First-principles data

## o-HfO2 (Pca2₁, polar), clamped to the polar phase's (101) plane at +1% biaxial strain, in its own lowest orientation
r2SCAN+rVV10 results
remark: not checked against measurements
ΔE vs. polar Pca21 film: -0.4 meV per formula unit